Simulation summary

| crystal | case | method | remark | result |
|---|---|---|---|---|
| bare Ru(0001) | inhibitor layer of 1,3-diisopropylimidazol-2-ylidene (bound by IiPr → C9H15N2* + ½ H2), 1.57 nm² cell | r²SCAN+rVV10 | this method missed its lab check on layers' densities and losses | reaction energy per molecule for raising the grafting density from 0 to 0.6 nm⁻² -2.81 eV; reaction energy per molecule for raising the grafting density from 0.6 to 1.3 nm⁻² -2.41 eV; reaction energy per molecule for raising the grafting density from 1.3 to 1.9 nm⁻² -1.43 eV |
| bare wurtzite ZnO(10-10) | ordered monolayer of the phosphonic acid C4H11O3P (R-PO(OH)2 → RPO3H* + H*, R = butyl, H* on a surface anion) | rev-vdW-DF2 | not checked against measurements; a small difference, which magnifies errors; at one density or more, a proton has passed between the heads, so the equation gives their average form | ΔE per added molecule (2.98 → 3.98 molecules/nm², ΔE < 0 favorable) -2.0 eV |
| model of the native oxide film on cobalt, wurtzite CoO(0001) with bridging OH at a surface density of 5.7 nm⁻² | inhibitor layer of acetylacetone (enol) (bound by Hacac + OH* → C5H7O2* + H2O), slab cell with a surface area of 1.40 nm² | HSE06-D3(BJ)//r²SCAN+rVV10 | r2SCAN+rVV10 missed its lab check on layers' densities and losses | reaction energy per molecule for raising the grafting density from 0 to 0.7 nm⁻² -0.86 eV; reaction energy per molecule for raising the grafting density from 0.7 to 1.4 nm⁻² -0.85 eV; reaction energy per molecule for raising the grafting density from 1.4 to 2.1 nm⁻² -0.90 eV; reaction energy per molecule for raising the grafting density from 2.1 to 2.8 nm⁻² -0.62 eV; reaction energy per molecule for raising the grafting density from 2.8 to 3.6 nm⁻² 0.35 eV |
| bare (001)-oriented monoclinic HfO₂ surface | ordered monolayer of the carboxylic acid C3H6O2 (R-COOH → RCOO* + H*, R = ethyl, H* on a surface anion) | r²SCAN+rVV10 on rev-vdW-DF2 geometries | not checked against measurements; a small difference, which magnifies errors; at one density or more, includes a rearrangement of the surface | ΔE per added molecule (2.53 → 3.79 molecules/nm², ΔE < 0 favorable) -2.1 eV |
| bare W(110) | inhibitor layer of iodoethane (bound by EtI → C2H4* + I* + ½ H2), 1.48 nm² cell | RPBE//r²SCAN+rVV10 | r2SCAN+rVV10 missed its lab check on layers' densities and losses; the first product reacted further | reaction energy per molecule for raising the grafting density from 0 to 0.7 nm⁻² -1.79 eV; reaction energy per molecule for raising the grafting density from 0.7 to 1.3 nm⁻² -1.77 eV; reaction energy per molecule for raising the grafting density from 1.3 to 2 nm⁻² -1.62 eV; reaction energy per molecule for raising the grafting density from 2 to 2.7 nm⁻² -0.55 eV; reaction energy per molecule for raising the grafting density from 2.7 to 3.4 nm⁻² 1.58 eV |
| amorphous Al2O3 with 7.2 OH per nm² | inhibitor layer of butyltrihydroxysilane (bound by Si(nBu)(OH)3 + OH* → SiC4H11O3* + H2O), 1.11 nm² cell | HSE06-D3(BJ)//r²SCAN+rVV10 | r2SCAN+rVV10 missed its lab check on layers' densities and losses; one patch of a glass that a learned potential made; sensitive to the site; the slab has a lower form | reaction energy per molecule for raising the grafting density from 0 to 0.9 nm⁻² -1.49 eV; reaction energy per molecule for raising the grafting density from 0.9 to 1.8 nm⁻² -1.21 eV; reaction energy per molecule for raising the grafting density from 1.8 to 2.7 nm⁻² -1.06 eV; reaction energy per molecule for raising the grafting density from 2.7 to 3.6 nm⁻² -1.06 eV; reaction energy per molecule for raising the grafting density from 3.6 to 4.5 nm⁻² -0.05 eV |
| bare Co(0001) | ordered monolayer of the phosphonic acid C11H25O4P (R-PO(OH)2 → RPO3H* + ½ H2, R = 11-hydroxyundecyl) | BEEF-vdW on rev-vdW-DF2 geometries | not checked against measurements; a small difference, which magnifies errors | ΔE per added molecule (3.17 → 3.81 molecules/nm², ΔE < 0 favorable) -0.8 eV; ΔE per added molecule (3.81 → 4.76 molecules/nm², ΔE < 0 favorable) -3.2 eV |
| bare TiN(100) slab | inhibitor layer of 3-hexyne (bound by hexyne → C6H9* + ½ H2), slab cell with a surface area of 1.78 nm² | r²SCAN+rVV10 | this method missed its lab check on layers' densities and losses; its electronic state is in doubt | reaction energy per molecule for raising the grafting density from 0 to 0.6 nm⁻² -0.93 eV; reaction energy per molecule for raising the grafting density from 0.6 to 1.1 nm⁻² -1.02 eV; reaction energy per molecule for raising the grafting density from 1.1 to 1.7 nm⁻² -1.08 eV; reaction energy per molecule for raising the grafting density from 1.7 to 2.2 nm⁻² -0.96 eV; reaction energy per molecule for raising the grafting density from 2.2 to 2.8 nm⁻² -0.47 eV; reaction energy per molecule for raising the grafting density from 2.8 to 3.4 nm⁻² 0.30 eV |
| clean Cu(111) | inhibitor layer of butanoic acid (bound by nPrCOOH → C4H7O2* + ½ H2), slab cell with a surface area of 1.48 nm² | optB88-vdW//r²SCAN+rVV10 | r2SCAN+rVV10 missed its lab check on layers' densities and losses | reaction energy per molecule for raising the grafting density from 4 to 4.7 nm⁻² -1.18 eV; reaction energy per molecule for raising the grafting density from 4.7 to 5.4 nm⁻² -0.94 eV; reaction energy per molecule for raising the grafting density from 5.4 to 6.1 nm⁻² -0.15 eV; reaction energy per molecule for raising the grafting density from 6.1 to 6.7 nm⁻² 0.73 eV |
| α-quartz SiO2(0001) with 9.7 geminal silanols per nm² | ordered monolayer of the aminosilane C10H17NSi (O-H* + R-SiMe2(NMe2) → O-SiMe2R* + HNMe2, R = phenyl) | r²SCAN+rVV10 on rev-vdW-DF2 geometries | not checked against measurements; a small difference, which magnifies errors | ΔE per added molecule (1.95 → 2.44 molecules/nm², ΔE < 0 favorable) -0.5 eV |
| clean Pt(111) | inhibitor layer of (dimethylamino)trimethylsilane (bound by SiMe3(NMe2) → SiC5H14N* + ½ H2), slab cell with a surface area of 1.67 nm² | r²SCAN+rVV10 | this method missed its lab check on layers' densities and losses | reaction energy per molecule for raising the grafting density from 0 to 0.6 nm⁻² -1.57 eV; reaction energy per molecule for raising the grafting density from 0.6 to 1.2 nm⁻² -1.35 eV; reaction energy per molecule for raising the grafting density from 1.2 to 1.8 nm⁻² -1.21 eV; reaction energy per molecule for raising the grafting density from 1.8 to 2.4 nm⁻² 0.07 eV |
| bare Mo(110) | ordered monolayer of the thiol C11H24OS (R-SH → RS* + ½ H2, R = 11-hydroxyundecyl) | optB88-vdW on rev-vdW-DF2 geometries | not checked against measurements; a small difference, which magnifies errors | ΔE per added molecule (3.58 → 4.09 molecules/nm², ΔE < 0 favorable) -2.9 eV; ΔE per added molecule (4.09 → 4.77 molecules/nm², ΔE < 0 favorable) -3.8 eV |
| β-Si3N4(0001) with 6.0 OH and 6.0 NH per nm² | inhibitor layer of butanal (bound by butanal + H* → C4H9O*), 1.50 nm² cell | rev-vdW-DF2//r²SCAN+rVV10 | r2SCAN+rVV10 missed its lab check on layers' densities and losses; the slab has a lower form; this layer may not form | reaction energy per molecule for raising the grafting density from 0 to 0.7 nm⁻² -0.76 eV; reaction energy per molecule for raising the grafting density from 0.7 to 1.3 nm⁻² -0.77 eV; reaction energy per molecule for raising the grafting density from 1.3 to 2 nm⁻² -0.79 eV; reaction energy per molecule for raising the grafting density from 2 to 2.7 nm⁻² -0.57 eV; reaction energy per molecule for raising the grafting density from 2.7 to 3.3 nm⁻² -0.50 eV; reaction energy per molecule for raising the grafting density from 3.3 to 4 nm⁻² -0.37 eV |
| a-WO₃ surface (4.1 OH nm⁻²) representing the native oxide of tungsten | inhibitor layer of butanethiol (bound by BuSH + OH* → C4H9S* + H2O), slab cell with a surface area of 1.46 nm² | optB88-vdW//r²SCAN+rVV10 | r2SCAN+rVV10 missed its lab check on layers' densities and losses; one patch of a glass that a learned potential made; the full layer is unfavourable at 200 °C and 100 Pa; this layer may not form | reaction energy per molecule for raising the grafting density from 3.4 to 4.1 nm⁻² 0.11 eV |
| model native oxide of Cu: Cu₂O(100), bridging OH coverage 5.6 per nm² | inhibitor layer of butylphosphonic acid (bound by BuPO3H2 + OH* → PC4H10O3* + H2O), slab cell with a surface area of 1.43 nm² | r²SCAN+rVV10 | this method missed its lab check on layers' densities and losses | reaction energy per molecule for raising the grafting density from 0 to 0.7 nm⁻² -1.03 eV; reaction energy per molecule for raising the grafting density from 0.7 to 1.4 nm⁻² -1.46 eV; reaction energy per molecule for raising the grafting density from 1.4 to 2.1 nm⁻² -1.16 eV; reaction energy per molecule for raising the grafting density from 2.1 to 2.8 nm⁻² -1.51 eV; reaction energy per molecule for raising the grafting density from 2.8 to 3.5 nm⁻² -1.37 eV; reaction energy per molecule for raising the grafting density from 3.5 to 4.2 nm⁻² -1.36 eV |
| Si(111) with a full monolayer of atomic H in atop positions | ordered monolayer of the alkene C14H28 (Si-H* + R-CH=CH2 → Si-CH2CH2R*, R = dodecyl) | optB88-vdW on rev-vdW-DF2 geometries | not checked against measurements; a small difference, which magnifies errors | ΔE per added molecule (3.13 → 3.91 molecules/nm², ΔE < 0 favorable) -3.1 eV; ΔE per added molecule (3.91 → 5.21 molecules/nm², ΔE < 0 favorable) -0.1 eV |
| bare (101) surface of anatase TiO₂ | ordered monolayer of the phosphonic acid C12H27O3P (R-PO(OH)2 → RPO3H* + H*, R = dodecyl, H* on a surface anion) | BEEF-vdW on rev-vdW-DF2 geometries | not checked against measurements; a small difference, which magnifies errors; at one density or more, protons moved, so the layer isn't quite the equation's product | ΔE per added molecule (3.45 → 5.17 molecules/nm², ΔE < 0 favorable) -1.2 eV |
| clean C54-TiSi₂(001) | inhibitor layer of ethanol (bound by EtOH → C2H5O* + H*), slab cell with a surface area of 1.57 nm² | r²SCAN+rVV10 | this method missed its lab check on layers' densities and losses; the slab has a lower form | reaction energy per molecule for raising the grafting density from 3.8 to 4.5 nm⁻² -1.50 eV; reaction energy per molecule for raising the grafting density from 4.5 to 5.1 nm⁻² -1.07 eV; reaction energy per molecule for raising the grafting density from 5.1 to 5.7 nm⁻² -0.72 eV |
| a-Ta₂O₅ with a surface OH coverage of 4.7 per nm² | inhibitor layer of aniline (bound by aniline + OH* → C6H6N* + H2O), slab cell with a surface area of 1.27 nm² | ωB97M-V//r²SCAN+rVV10 | r2SCAN+rVV10 missed its lab check on layers' densities and losses; one patch of a glass that a learned potential made; the full layer is unfavourable at 200 °C and 100 Pa; the slab has a lower form | reaction energy per molecule for raising the grafting density from 3.1 to 3.9 nm⁻² 0.26 eV |